At the MACE-MPA-0 (machine-learned potential) level, Ce at the Nd position (CeNd) in NdBi2O4I (P4/mmm) (1 in 4) shows an energy of substitution of -0.61 eV. At the r²SCAN level, In at the Tl position (InTl) (next to 2 At and 4 Br) in Tl4Br3At (Cmmm) (1 in 16) shows a theoretical largest energy gap near the Fermi level of 1.977 eV and a theoretical HOMO-LUMO gap of 1.977 eV.